Computed values

low-density non-crystalline InGaZnO$_{4}$ (mass density 4.75 g/cm³), Zn atom (neighbours O at 2.05, 2.06, 2.07, 2.08 and 2.17 Å; nearest metal Ga at 2.82 Å; 3.05 Å from the defect) at an O vacancy with one H 3.6 Å away (charge 0; as H on metal; the missing O was bonded to 1 In, 2 Ga and 1 Zn; the metals nearest to the vacant site are Ga at 1.8 Å, Zn at 2.7 Å, Ga at 3.0 Å, Ga at 3.4 Å and Ga at 3.7 Å) | HSE06 on r²SCAN geometries (remark: a learned potential made the glass; this form is never the stable one in HSE06) | local s spin magnetization inside the PAW sphere: 0.002 electrons | l = 1 projected spin population in the atom's PAW augmentation sphere: 0.001 electrons | l = 2 spin population in the atom's PAW augmentation sphere: 0.001 electrons
hexagonal lanthanum oxide, Sr$_{La}$-V$_{O}$ pair, charge -1, on the O site with 6 La at 2.73 Å, atom: O with 3 La at 2.33 to 2.40 Å and 1 Sr at 2.45 Å, 2.4 Å from the defect | r²SCAN ΔSCF (remark: such values missed their lab check) | oxygen 1s core-electron binding energy minus its value at the same site in the defect-free lattice: -0.33 eV | ΔE$_{B}$(O 1s) relative to the perfect-crystal O site average: -0.20 eV | initial-state contribution to the O 1s core-level shift relative to the same site in the perfect crystal: -0.29 eV | core-hole screening component of the oxygen 1s XPS chemical shift vs. the same crystallographic site in the defect-free crystal: -0.04 eV